crystal	symmetry	method	remark	energy relative to the composition-weighted average of HgZn4STe4 and CdZn4STe4 in their R3m forms [meV/atom]
CdHgS2Te8Zn8	Cm, No. 8	HSE06	doubtful: it includes the strain energy of another functional's geometry	-0.042